Simulation summary

Q: What does r2SCAN give for radium tin sulfide (Ra3SnS) (Pnma)?
A: The shear modulus is 12 GPa and the Young's modulus is 31 GPa.

Q: What does r2SCAN give for Rb2InAlSn4 (P21)?
A: The bulk modulus is 34 GPa.

Task: estimate the HSE06 with spin-orbit coupling where it matters, at 300 K result for TiNiSi (F-43m).
Answer: density-of-states mass of the electrons in HSE06 1.78 mₑ

Task: estimate the phonons at Γ and the response to a field (r2SCAN) result for NaTaSe2 (P63/mmc) (temperature: 300, bands: hse06, carriers: holes, doping: 19).
Answer: static permittivity, as AMSET was given it 12.7 and polar phonon's effective energy 28 meV

Task: estimate the r2SCAN+rVV10 result for K3NaMg2Si2O8 (Pca21).
Answer: bulk modulus 66 GPa

Task: estimate the GW (G0W0 from r2SCAN) result for Na2InIrS4 (R-3m) (start: r²SCAN).
Answer: computed band gap 2.30 eV

Q: What does r2SCAN give for TiGeO4 (P2/c)?
A: The shear modulus is 119 GPa and the Young's modulus is 308 GPa.

Q: What does r2SCAN give for the (01-18) surface of NaGa2As2 (R-3m)?
A: The surface energy is 0.38 J/m2.

Q: What does linear response in r2SCAN give for Sc3Rh4Al intermetallic (P4/mmm) (spin-orbit: if heavy)?
A: The electron-phonon coupling λ in r2SCAN, with any correction for spin-orbit coupling is 0.09.

Q: What does r2SCAN+rVV10 give for the (601) surface of aluminium arsenide (Pbam)?
A: The surface energy is 0.85 J/m2.

Task: estimate the HSE06 result for dirubidium molybdate (Fd-3m).
Answer: computed least direct gap 6.17 eV and computed band gap with spin-orbit coupling 6.11 eV

Task: estimate the a photodiode's simulation (drift-diffusion, with HSE06's gap and carriers and r2SCAN+rVV10's spectrum) result for AlGe8As (R3m) (wavelength: 940, thickness: 800, diameter: 10, bias: 2.8, gap: HSE06, bands: hse06).
Answer: photodiode bandwidth 88.28 GHz, quantum efficiency at 940 nm 84 %, bandwidth-efficiency product 74.59 GHz and saturation current density 33297.0 A/cm²

Task: estimate the r2SCAN result for RuPtAl2 intermetallic (P4/mmm).
Answer: volume 13.7 Å³/atom

Task: estimate the r2SCAN, with a whole hole result for BaBOF3 (P21/c) (element: B, hole: whole).
Answer: first inflection of the B K edge with a whole hole 197.0 eV, first peak of the B K edge with a whole hole 197.4 eV, cross-section at the first peak of the B K edge with a whole hole 13.276 Mb and tallest peak of the B K edge with a whole hole 197.4 eV

Q: What does r2SCAN give for KCa4(AsO4)3 (C2/c)?
A: The net moment is 0.00 μB/atom.

Q: What does PBEsol give for Cs3Bi2V2O8(AsO4) (C2/c)?
A: The net moment is 0.00 μB/atom.

Task: estimate the r2SCAN result for magnesium titanium tantalum nitride (MgTiTaN3) (P-6m2).
Answer: volume 10.0 Å³/atom

Q: What does r2SCAN give for beryllium niobium telluride (BeNbTe) (Cmcm)?
A: The phonon-limited resistivity at 300 K along the best direction in r2SCAN is 37.45 μΩ cm, the ratio of the highest to the lowest resistivity by direction in r2SCAN is 4.94, the phonon-limited resistivity at 77 K by Ziman's formula in r2SCAN is 10.22 μΩ cm, the rise of the phonon-limited resistivity with temperature at 300 K in r2SCAN is 0.367 % per K, the Drude lifetime of the electrons at 300 K in r2SCAN is 5.9 fs and the plasma energy in r2SCAN is 3.71 eV.

Task: estimate the strained cells' levels (r2SCAN, without spin-orbit coupling) result for Sb2TeS2 (Pnma) (temperature: 900, bands: hse06, carriers: holes, doping: 19).
Answer: holes' deformation potential 1.9 eV

Q: What does r2SCAN give for LiAgIn2Se4 (I-4)?
A: The energy of formation is -0.79 eV/atom.

Q: What does HSEsol give for silver magnesium gallium selenide (AgMgGaSe3) (Cm)?
A: The energy of formation is -0.82 eV/atom.

Task: estimate the r2SCAN+rVV10 result for In2SbTe (R-3m).
Answer: bulk modulus 55 GPa

Task: estimate the r2SCAN result for Zn5Ga12O2N14 (Pm).
Answer: computed band gap 1.01 eV

Q: What does r2SCAN give for barium hafnium zirconium oxide (Ba7HfZr6O21) (R-3)?
A: The shear modulus is 102 GPa and the Young's modulus is 253 GPa.

Task: estimate the r2SCAN result for tungsten manganese boride (WMn3B4) (Amm2).
Answer: shear modulus 189 GPa and Young's modulus 444 GPa

Q: What does r2SCAN give for barium chromium sulfide (BaCr5S8) (C2/m) (remark: the magnetic order is undecided)?
A: The largest atomic moment is 2.90 μB, the magnetisation is 0.00 T, the size of the spin polarisation at Fermi level is 0.00 % and the lead of parallel spins over the best other order is -11 meV per magnetic atom.

In experiments on Ti5O9 (P-1), the formation enthalpy is -4319.5 kJ/mol (298 K).
Q: What does PBEsol give for titanium oxide (Ti5O9) (C2/m)?
A: The energy of formation is -3.07 eV/atom.

Q: What does r2SCAN give for calcium vanadium oxide (CaV4O11) (Cmcm)?
A: The density is 3.00 g/cm³, the energy above competing phases is 19 meV/atom and the cohesive energy is 5.90 eV/atom.

Task: estimate the HSE06 result for potassium silver aluminum arsenide (K2AgAlAs2) (Ibam).
Answer: computed least direct gap 1.98 eV, density 3.61 g/cm³ and energy above competing phases 30 meV/atom

Q: What does Boltzmann equation in the hybrid HSE06 give for KFeS2 (P21/c) (temperature: 300)?
A: The mean width of the phonons, as a share of their frequency, at 300 K by the Boltzmann equation in HSE06 is 7.60 % and the share of the lattice thermal conductivity that is tunnelling between modes at 300 K by the Boltzmann equation in HSE06 is 37.00 %.

Q: What does a fit to the RPA's screening (on r2SCAN's bands) give for CuBe2BSe4 (I-42m)?
A: The inverse range of the screening is 1.30 Å⁻¹.

Q: What does r2SCAN+rVV10 give for calcium lead telluride (CaPb4Te5) (I4/m)?
A: The bulk modulus is 44 GPa.